DFT results

According to LC-ωPBE, KNaPb2Br6 (R3, No. 146) has a computed band gap of 7.91 eV.
At the N12 level, HfWSn (I4/mmm, No. 139) shows a density of states within about 0.2 eV of the Fermi level of 0.513 states/eV per atom, an elastic constant C11 of 158.2 GPa, an elastic constant C12 of 160.7 GPa, an elastic constant C13 of 110.2 GPa, an elastic constant C33 of 316.9 GPa and an elastic constant C44 of 11.20 GPa.